Ca3PCl3 [Pm-3m] | DFT (r2SCAN) | arithmetic mean of the Voigt and Reuss shear moduli 29.94 GPa | Young's modulus (Voigt–Reuss–Hill average) 73.17 GPa | elastic tensor component C11 103.8 GPa | elastic tensor component C12 13.87 GPa | elastic tensor component C44 22.68 GPa | polycrystalline Poisson's ratio ν (Hill average) 0.222
triclinic Ag4Al3GaTe8 [P1, triclinic] | PET-OMat-S (machine-learned potential) | arithmetic mean of the Voigt and Reuss shear moduli 14.49 GPa | Young's modulus (Voigt–Reuss–Hill average) 37.86 GPa | ω_max(Γ) of the simulation cell 328.8 cm^-1 | energy of mixing ΔE_mix (reference states: AgGaTe2 and AgAlTe2, both in space group P21/c) -0.116 meV/atom | polycrystalline Poisson's ratio ν (Hill average) 0.306 | longitudinal wave velocity of the polycrystalline aggregate 3.109 km s⁻¹